Computed values

Fe4Al3 in I4/mmm
functional: DFT-LDA
average DOS within approximately ±0.2 eV of the Fermi level: 0.733 states/eV per atom
spin polarization near the Fermi level: -15.82 %
largest local spin magnetic moment μ$_{spin}$: 2.101 μB

tetragonal Mo$_{3}$Si$_{2}$ in P4/mbm
functional: DFT (PBEsol)
E$_{f}$: -0.3 eV per atom

tetragonal CsNa$_{2}$CuO$_{2}$ in I4/mmm
functional: GAM
modulus of rigidity (Hill average): 9.65 GPa
VRH Young's modulus: 26.47 GPa
elastic stiffness coefficient c$_{11}$: 50.60 GPa
elastic stiffness coefficient c$_{12}$: 24.75 GPa
elastic stiffness coefficient c$_{13}$: 26.45 GPa

rhombohedral InAl$_{2}$ in R$\bar{3}$m
functional: HSE12s
wavenumber of the lowest-lying optical phonon at the Brillouin zone centre (negative if imaginary): 145.5 cm-1

monoclinic Ni$_{4}$Au in C2/m
functional: PET-OMat-S (machine-learned potential)
bulk elastic modulus: 183 GPa

rhombohedral CdZnGa$_{4}$O$_{8}$ in R3m, fixed CdZnIn$_{4}$O$_{8}$ cell
functional: HSE06 hybrid DFT
calculated band gap: 1.8 eV

MoFeCoSi in F-43m
functional: PBEsol+DMFT
largest lasting magnetic moment of any d shell in the paramagnetic regime: 1.052 μB
maximum equal-time d-shell moment: 1.920 μB
quasiparticle mass enhancement: 2.489

BaAlIn2Ge in Imm2
functional: r2SCAN meta-GGA
total EPC strength λ: 0.527
electron mean free path at 300 K: 6.713 nm